ZrTa3C4 (C2/m, #12), -0.8% uniaxial strain along [100]
functional: PET-OMAD-S (machine-learned potential)
volume: 11.3 Å^3/atom

InGa2BP4 (P-42m, #111)
functional: DFT-r2SCAN
volume: 19.0 Å^3/atom